First-principles data

ordered In0.5GaAl0.5O3 in #146, -1.5% uniaxial strain along [1-100] by SevenNet-0 (machine-learned potential) → volume per atom 10 Å³ per atom